First-principles data

* NiPd2As2 (Ibam): r2SCAN reflectance at 450 nm 58 %, reflectance at 550 nm 59 %, reflectance at 633 nm 61 %, reflectance at 650 nm 61 %
* Sr3Ru4Ge4 (I-43m): r2SCAN reflectance at 450 nm 38 %, reflectance at 550 nm 42 %, reflectance at 633 nm 42 %, reflectance at 650 nm 40 %
* Ca₄Rh₂Zn₃ (No. 12): r2SCAN reflectance at 450 nm 45 %, reflectance at 550 nm 49 %, reflectance at 633 nm 55 %, reflectance at 650 nm 56 %
* InRu₂Sn (No. 225): r2SCAN reflectance at 450 nm 38 %, reflectance at 550 nm 51 %, reflectance at 633 nm 48 %, reflectance at 650 nm 47 %
* MgPd₅Sb (No. 123): r2SCAN reflectance at 450 nm 61 %, reflectance at 550 nm 60 %, reflectance at 633 nm 63 %, reflectance at 650 nm 64 %
* In2GaBi (P4/mmm): r²SCAN+rVV10 reflectance at 450 nm 80 %, reflectance at 550 nm 82 %, reflectance at 633 nm 83 %, reflectance at 650 nm 84 %
* Ga₅Mg (No. 12): r2SCAN reflectance at 450 nm 87 %, reflectance at 550 nm 88 %, reflectance at 633 nm 86 %, reflectance at 650 nm 86 %
* CuSe₂TeY₄ (No. 10): r²SCAN+rVV10 reflectance at 450 nm 24 %, reflectance at 550 nm 30 %, reflectance at 633 nm 39 %, reflectance at 650 nm 40 %
* AgAlLa (No. 44): r2SCAN reflectance at 450 nm 55 %, reflectance at 550 nm 56 %, reflectance at 633 nm 58 %, reflectance at 650 nm 58 %
* Ca2RhAs2 (C2/m): r2SCAN reflectance at 450 nm 35 %, reflectance at 550 nm 38 %, reflectance at 633 nm 39 %, reflectance at 650 nm 42 %
* Mn6AlGe (P4/mmm): r2SCAN reflectance at 450 nm 47 %, reflectance at 550 nm 50 %, reflectance at 633 nm 53 %, reflectance at 650 nm 53 %
* C₂Ta₃ (No. 167): r2SCAN reflectance at 450 nm 48 %, reflectance at 550 nm 55 %, reflectance at 633 nm 51 %, reflectance at 650 nm 52 %